First-principles data

free-standing (111) slab of polar orthorhombic (Pca21) Hf0.5Zr0.5O2 with 3 cation layers, polar axis c, Hf and Zr in alternate planes, 1×2 cell, with 1 × (O²⁻ added on the positive face and O²⁻ taken off on the negative face) per 91 Å² cell by one-shot HSE06 on r²SCAN+rVV10 orbitals and geometries (remark: this method missed its lab check; the k-mesh can miss a band edge) => ionisation energy (from the bulk band edge, polarization's positive face) 8.07 eV, ionisation energy (from the bulk band edge, polarization's negative face) 7.91 eV
pristine Ru(0001), reaction Ru(tmm)(CO)3 → C7H5O3Ru* + H* (by C-H scission; Ru(tmm)(CO)3 = tricarbonyl(trimethylenemethane)ruthenium) at a full inhibitor layer of trimethoxy(propyl)silane (bound by Si(nPr)(OMe)3 → SiC6H15O3* + ½ H2; 1.9 per nm²), 1.57 nm² cell, gas at 10 Pa by transition-state theory on optB88-vdW//r²SCAN+rVV10 (remark: not checked against measurements; an unconfirmed saddle; the inhibitors move aside, over an unknown barrier; with estimated vibrations) => Arrhenius activation energy of the reaction from the adsorbed state (250 °C) 0.78 eV, log10 of the rate constant of the reaction from the adsorbed state in s⁻¹ (250 °C) 4.9, log10 of the reverse rate constant in s⁻¹ (250 °C) 7.8, log10 of the reaction probability per collision (250 °C) -7.4
β-gallium(III) oxide (C2/m), interstitial Li atom, charge +1, no free-carrier scattering, 1e20 defects/cm³ by HSE06 (partly with r²SCAN force constants) + T-matrix and Boltzmann transport (remark: the same calculation in r2SCAN missed its lab check on dopants that give free carriers; the defect's scattering is probably a little low) => mean phonon-defect scattering rate from the force-constant change alone (1.5 THz) 1.3 ns⁻¹, mean phonon-defect scattering rate from the force-constant change alone (2 THz) 7.5 ns⁻¹, mean phonon-defect scattering rate from the force-constant change alone (3 THz) 66 ns⁻¹, mean phonon-defect scattering rate from the force-constant change alone (4 THz) 60 ns⁻¹, mean phonon-defect scattering rate from the force-constant change alone (6 THz) 64 ns⁻¹
C2H4 adsorbate on a hydroxylated monoclinic ZrO2(-111) surface with a bridging OH coverage of 4.5 per nm², coverage 0.75 per nm², intact by ωB97M-V//r²SCAN+rVV10 (remark: not checked against measurements) => adsorption energy (negative if bound) -0.60 eV
Si(111) with one H bonded to every outermost Si atom, etch step (*Si)3SiH + H(g) → (*Si)2SiH2 + *Si• (H• breaking the Si-Si back bond), 1.15 nm² cell by rev-vdW-DF2//r²SCAN+rVV10 (remark: not checked against measurements) => reaction energy (from the separated reactants to the product) -0.91 eV
TaC (tantalum monocarbide) (Fm-3m), Ta lattice sites left vacant at random, 5.8 per 100 lattice sites, or 12% of the Ta sites by LDA on PBEsol geometries (remark: some light atoms bonded to each other) => density of states at the Fermi level 0.27 states/(eV atom)
hydroxylated wurtzite ZnO(0001), with 5.6 bridging OH per nm², surface Zn atom (bonded to 4 O; 1.3 Å below the adsorbate-free surface's top heavy atom; one of 3 alike) beside the adsorbed product of the step OH* + EtSH → SEt* + H2O, coverage 0.92 per nm² by HSE06 ΔSCF on r²SCAN+rVV10 geometries (remark: its lab check passed, but had no case like this; the slab has an unscreened polarization field; the slab's own field lowers the top's lines by roughly 0.2 eV against the substrate's; its calibration, in a metal, may not carry over; the product may have lower forms) => core-level Zn 2p3/2 binding energy (from the vacuum level of the adsorbate-free surface, calibrated to one measured line) 1024.74 eV
gaseous VMe, name: methylvanadium by ωB97M-V without VV10//ωB97X-D3(BJ) => dipole moment 2.15 D
amorphous In-Ga-Zn oxide (In:Ga:Zn = 3:1:2), O atom (bonded to 2 In and 2 Zn; 3.21 Å from the defect) at an O vacancy (charge +2; the missing O was bonded to 3 In and 1 Zn; nearest metals In at 2.4 Å, In at 2.4 Å, In at 2.4 Å, Zn at 2.9 Å and In at 3.2 Å) by r2SCAN (remark: not checked against measurements; a learned potential made the glass; without the cell's charged background, about 0.2 eV higher per unit of positive charge; with the core hole its sign may differ) => initial-state O 1s binding-energy shift (relative to its element's mean in the defect-free film) 0.58 eV, initial-state O 1s binding-energy shift (relative to the same atom without the defect) 0.47 eV
amorphous InGaZnO4 of low density (5.53 g/cm³), O atom (neighbours Ga at 1.85 Å (which has 4 O), Zn at 1.87 Å (3 O), Zn at 1.97 Å (4 O)), defect-free, quenched sample 3, 1 eV broadening, energy scale calibrated to ZnO's measured peak by LAK with a full core hole on r²SCAN geometries (remark: such values missed their lab check; a learned potential made the glass) => onset of the O K-edge absorption (where the cross-section reaches 0.25 Mb) 532.02 eV, centroid of the O K-edge absorption (over 528 to 548 eV) 538.57 eV, peak energy of the O K-edge absorption (1st of 3 peaks) 534.2 eV, peak energy of the O K-edge absorption (2nd of 3 peaks) 538.1 eV, peak energy of the O K-edge absorption (3rd of 3 peaks) 543.0 eV
polar orthorhombic (Pca21) Hf0.5Zr0.5O2, stress-free, one quasi-random Hf16Zr16O64 cell, uniform polarization reversal with oxygen crossing the cation planes, through Pbcm by r2SCAN (remark: not checked against measurements) => switching barrier 161.8 meV per formula unit, spontaneous polarization (half the charge switched along c) 68.5 μC/cm²
removal of one chlorine atom from an isolated CH2FCl molecule to leave CH2F by PBE0-D3(BJ)//ωB97X-D3(BJ) (remark: not checked against measurements) => bond dissociation energy at 0 K 3.56 eV
aqueous [VF5(H2O)]²⁻, octahedral, triplet by B3LYP-D4/C-PCM with no outer waters => O-H bond length of the most positive H 0.971 Å, zero-point energy 86.2 kJ/mol, coordination number of V 6
MgO (magnesia) (Fm-3m), Cd dopant on a Mg site, neutral, 1e20 defects/cm³ by r²SCAN + T-matrix and Boltzmann transport (remark: this method missed its lab check) => lattice thermal conductivity at 300 K (with only the defect's mass change) 43.8 W/(m K), lattice thermal conductivity at 300 K (with only the defect's force-constant change) 48.0 W/(m K)
gas-phase reaction SnCl(OH)3 → SnCl(OH)2 + OH by CCSD(T)//PBE0-D3(BJ) (remark: not checked against measurements) => bond dissociation enthalpy at 298 K 370.1 kJ/mol
aqueous oxidation of the Si-Si bond of SiH2(OH)-SiH2CH3 (a cluster model of carbon-doped silicon) by H2O2, 3 further explicit waters, etchant at 1 mol/L, multistep oxidation by r²SCAN-D4/SMD//B3LYP-D4 (remark: this method missed its lab check) => Gibbs energy of the reactant complex relative to the separated reactants (25 °C) 19.0 kJ/mol, Gibbs energy of the first transition state relative to the separated reactants (Si-O forms and 2 H transfers, 25 °C) 65.7 kJ/mol, Gibbs energy of the intermediate relative to the separated reactants (adduct, 25 °C) 67.9 kJ/mol, Gibbs energy of the second transition state relative to the separated reactants (Si-O forms, Si-Si breaks, O-O breaks and H transfer, 25 °C) 63.5 kJ/mol, Gibbs energy of the product complex relative to the separated reactants (25 °C) -523.2 kJ/mol
gaseous Al(CH3CH(CH2)CH3)2(CH2CHCH2), 10 Pa in 100 Pa of N2 by unimolecular rate theory on ωB97M-V//PBE0-D3(BJ) (remark: this method missed its lab check on main-group rates) => log10 of an upper bound on the total one-step unimolecular decomposition rate in s⁻¹ (100 °C) -3.0, log10 of an upper bound on the total one-step unimolecular decomposition rate in s⁻¹ (200 °C) 0.5, log10 of an upper bound on the total one-step unimolecular decomposition rate in s⁻¹ (300 °C) 2.7, log10 of an upper bound on the total one-step unimolecular decomposition rate in s⁻¹ (400 °C) 4.3, temperature at which an upper bound on the total one-step unimolecular decomposition rate reaches 0.01 s⁻¹ 125 °C
quartz (silicon dioxide) (P3221), pair made of an interstitial F atom and a Mg dopant on a Si site, charge -2, spin 1/2, about C1 symmetry, nucleus: O with 1 Si at 1.67 Å and 1 Mg at 2.19 Å, part of the defect and with the most spin by HSE06 => principal ¹⁷O hyperfine value (smallest in size) 87.0 MHz, principal ¹⁷O hyperfine value (middle in size) 89.7 MHz, principal ¹⁷O hyperfine value (largest in size) -308 MHz, core-polarization part of the isotropic ¹⁷O hyperfine coupling 111 MHz
Br⁻ production by DEA to gas-phase TaCl4Br with TaCl4 as the neutral fragment by r²SCAN-D4//ωB97X-D3(BJ) (remark: not checked against measurements) => thermochemical threshold energy at 0 K -0.22 eV
beta-silicon nitride, antisite N on the Si sublattice, net spin 1 μB at charge 0 and 0 μB at charge -1, in a metastable form at charge 0 by HISS (remark: such values missed their lab check) => vertical emission energy if radiative (electron capture at charge 0) 3.36 eV, vertical photoionization energy (electron release from charge -1) 5.35 eV, vertical emission energy if radiative (hole capture at charge -1) 1.28 eV, vertical photoionization energy (hole release from charge 0) 3.26 eV
reaction [NbO(OH)3(H2O)2] + C2H2O4 ⇌ [NbO(C2O4)(OH)(H2O)2] + 2 H2O in aqueous solution, ligand, in any protonation state: oxalate by ωB97M-V/C-PCM//B3LYP-D4 with no outer waters (remark: not checked against measurements, and ωB97M-V/SMD's mean absolute error on binding constants is 8.1 log units) => log10 of the equilibrium constant at 25 °C 6.7
magnesium aluminum oxide spinel (Fd-3m), Co dopant on a Mg site by HSE06 => distance from the Co atom to its nearest neighbour, O (charge +2) 1.79 Å, displacement of the Co atom from the lattice site (charge +2) 0.00 Å, distance from the Co atom to its nearest neighbour, O (charge +1) 1.86 Å, displacement of the Co atom from the lattice site (charge +1) 0.01 Å, distance from the Co atom to its nearest neighbour, O (charge -1) 1.91 Å, displacement of the Co atom from the lattice site (charge -1) 0.16 Å
alpha-aluminum oxide, As dopant on an O site, charge -1 by r2SCAN => distance from As to Al (the 2 nearest Al) 2.12 Å, stretching force constant between As and Al (the 2 nearest Al) 20.9 eV/Å², distance from As to Al (the 3rd to 4th nearest Al) 2.21 Å, stretching force constant between As and Al (the 3rd to 4th nearest Al) 14.9 eV/Å²
Si–N bond-breaking reaction of Si(OH)3-N(SiH3)2 (a cluster representing silicon nitride) with F⁻ and NH4⁺ in water, 3 further explicit waters, etchant at 1 mol/L, its parts already together, associative path by LC-ωPBE-D3(BJ)/SMD//B3LYP-D4 (remark: this method missed its lab check; ωB97M-V's Si-N barriers are far below those from measured etch rates) => Gibbs energy barrier at 25 °C (largest rise from the reactants or any minimum reached first) 60.3 kJ/mol, log10 of the Eyring rate per bond in s⁻¹ (25 °C, 1 mol/L of preassociated etchant) 2.2
gas-phase dissociative ionization e⁻ + Ru(EtCp)(CO)2 → Ru(EtCp)(CO)⁺ + CO + 2 e⁻ by PBE0-D3(BJ)//ωB97X-D3(BJ) (remark: not checked against measurements) => thermochemical threshold energy at 0 K 8.72 eV
ruthenium–lanthanum neutral-atom pair in isolation, lowest electronic state found, relative to the separate atoms by scalar-relativistic CCSD(T) (remark: not checked against measurements; less sure, as one determinant describes the pair poorly) => interaction energy (1.8 Å apart) -2.357 eV, interaction energy (2 Å apart) -4.955 eV
a-InGaZnO (In:Ga:Zn = 1:1:2), Zn atom (bonded to 4 O; 2.47 Å from the defect) at an O vacancy holding two H (charge +2; as one H on metal and a hydroxyl; the missing O was bonded to 2 In and 2 Zn; nearest metals Zn at 1.8 Å, In at 2.1 Å, In at 2.4 Å, Zn at 3.0 Å and Ga at 3.4 Å) by HSE06 on r²SCAN geometries (remark: such values missed their lab check; a learned potential made the glass) => quadrupole coupling C_Q of ⁶⁷Zn -17.1 MHz
Be and Hf co-doped wurtzite AlN (16.7% and 16.7% of cation sites, respectively), stress-free, one quasi-random Al32Be8Hf8N48 cell by r²SCAN+rVV10 => density 4.941 g/cm³, effective polar phonon frequency (perpendicular to c) 573 cm-1, effective polar phonon frequency (along c) 454 cm-1
polar Pca2₁ phase of HfO2 with 6.25 cat.% Y and compensating vacancies on 1.56% of O sites, (111) film at +1% biaxial strain, one quasi-random Hf30Y2O63 cell, single domain, axis 1 the long one and 3 along the polarization as counted from fluorite by PBEsol (remark: not checked against measurements) => elastic constant C44 82 GPa, elastic constant C55 72 GPa, elastic constant C66 111 GPa
bare W(110), full inhibitor layer of imidazole (bound by imidazole → C3H3N2* + ½ H2), 1.48 nm² cell, 6.1 molecules per nm² by r²SCAN+rVV10 => diameter of the widest opening once the most weakly held molecule is removed 2.7 Å, fraction of the surface covered by the molecules' van der Waals spheres 0.98, diameter of the widest opening 0.6 Å, mean height of the molecules' top atoms above the surface 5.1 Å
NbRh (P2/m), r2SCAN structure, axes b < a < c by r2SCAN (remark: the lattice has imaginary phonons at 295 K in one or more functionals) => mean Fermi velocity 4.73 ×10⁵ m/s
the gas-phase addition OsO4 + HCHO → OsO2(HCOO)(OH) by ωB97X-D3(BJ) => Hirshfeld charge on the Os in the product 0.77 e, Hirshfeld charge on the C in the product 0.19 e